First-principles data

| Formula | Symmetry | Case | Functional | Result |
|---|---|---|---|---|
| TaOS | Pmn21 | at 1.5 GPa | DFT-PBEsol | longest S–X distance (X = first-shell neighbor) 2.540 angstrom; relative change in volume ΔV/V0 -1.417 % |
| V2SeS | #59 | -0.8% biaxial strain in the (010) plane | DFT-PBEsol | longest S–X distance (X = first-shell neighbor) 2.316 angstrom; strain perpendicular to the (010) plane 0.561 % |
| NbW3S7Se | #6 | -0.75% uniaxial strain along [010] | PBE+D3(BJ) | longest S–X distance (X = first-shell neighbor) 2.456 angstrom; average lateral strain 0.123 % |
| Cd3HgSTe3 | #6 | +1% biaxial strain in the (100) plane | DFT-PBEsol | longest S–X distance (X = first-shell neighbor) 2.660 angstrom; strain perpendicular to the (100) plane -0.788 % |
| In4S5Se | #5 | at 1 GPa | DFT-PBE | longest S–X distance (X = first-shell neighbor) 2.779 angstrom; relative change in volume ΔV/V0 -1.410 % |
| Pb2SSe | #25 | -0.5% uniaxial strain along [010] | DFT-PBE | longest S–X distance (X = first-shell neighbor) 3.224 angstrom; average lateral strain 0.059 % |
| Sn5SSe2Te2 | #44 | - | DFT-PBEsol | longest S–X distance (X = first-shell neighbor) 3.053 angstrom |
| Mo4S3Se2Te3 | #6 | +2% biaxial strain in the (001) plane | PBE+D3(BJ) | longest S–X distance (X = first-shell neighbor) 2.438 angstrom; strain perpendicular to the (001) plane -0.940 % |
| Ag2MgHgAs2S6 | #1 | -1.5% uniaxial strain along [100] | DFT-r2SCAN | longest S–X distance (X = first-shell neighbor) 2.883 angstrom; average lateral strain 0.502 % |
| Ge8SSe7 | #6 | +2.4% biaxial strain in the (001) plane | rev-vdW-DF2 | longest S–X distance (X = first-shell neighbor) 2.510 angstrom; strain perpendicular to the (001) plane -0.958 % |
| Sn2Ge2SSe3 | #6 | +1.6% biaxial strain in the (001) plane | rev-vdW-DF2 | longest S–X distance (X = first-shell neighbor) 2.545 angstrom; strain perpendicular to the (001) plane -0.871 % |
| marcasite FeS2 | #58 | +1.6% uniaxial strain along [001] | DFT-PBE | longest S–X distance (X = first-shell neighbor) 2.262 angstrom; average lateral strain -0.335 % |